r2SCAN meta-GGA run on amorphous InGaZnO4, In atom (bonded to 5 O; 2.88 Å from the defect) at an O vacancy (charge +2; the missing O was bonded to 3 In and 1 Zn; nearest metals In at 2.1 Å, Zn at 2.2 Å, In at 2.4 Å, In at 2.9 Å and Ga at 3.0 Å) (remark: such values missed their lab check, which had only other elements; a learned potential made the glass) finished: quadrupole coupling C_Q of ¹¹⁵In = -289 MHz, field-gradient asymmetry η = 0.18